Task: estimate the r2SCAN+rVV10 result for a freestanding ($\bar{1}$11)-oriented monoclinic Hf$_{0.5}$Zr$_{0.5}$O$_2$ (P21/c) thin film with a thickness of 5 cation layers (clean slab, biaxial strain ε = +1.5%, Hf planes alternating with Zr planes) (remark: not checked against measurements; the k-mesh can miss a band edge).
Answer: EA (bulk band edge, mean of both faces) 2.84 eV

Q: What does HSE06 on r2SCAN+rVV10 geometries give for a freestanding (111)-oriented cubic Fm-3m HfO$_2$ thin film with a thickness of 4 cation layers (bare surfaces, constrained to its original symmetry) (remark: not checked against measurements; keeps its phase only while its symmetry is held; the k-mesh can miss a band edge)?
A: The EA (bulk band edge, mean of both faces) is 2.48 eV.

Task: estimate the r2SCAN+rVV10 result for a substrate-free ZrO$_2$ film with a thickness of 4 cation layers, cut parallel to the (011) plane of the polar Pca21 crystal (P ∥ c, OH⁻(ads) on the P+ face and H⁺(ads) on the P− face, 1 of each per 38 Å² cell) (remark: not checked against measurements; sensitive to the arrangement of H; the k-mesh can miss a band edge).
Answer: EA (bulk band edge, positive polar face) 2.77 eV and depth of the bulk conduction band minimum below the vacuum level of the negative polar face 1.73 eV

Q: What does HSE06 on r2SCAN+rVV10 geometries give for a substrate-free ultrathin film of anatase-type TiO$_2$ (parent space group I41/amd, (110) orientation, 13 cation layers) (nothing adsorbed on either face) (remark: not checked against measurements; the k-mesh can miss a band edge)?
A: The EA (bulk band edge, mean of both faces) is 4.37 eV.

Task: estimate the r2SCAN+rVV10 result for a free-standing (10-10) film of 6 cation layers cut from wurtzite (P63mc) AlN (bare) (remark: not checked against measurements; the k-mesh can miss a band edge).
Answer: EA (bulk band edge, mean of both faces) 1.33 eV

Q: What does r2SCAN+rVV10 give for a freestanding corundum-type Al$_2$O$_3$ (α phase, R$\bar{3}$c) nanosheet with (01$\bar{1}$2) faces and a thickness of 10 cation layers (indices in the a, b, c = 4.8, 4.8, 13.0 Å setting, adsorbate-free) (remark: not checked against measurements; the k-mesh can miss a band edge)?
A: The EA (bulk band edge, mean of both faces) is 0.14 eV.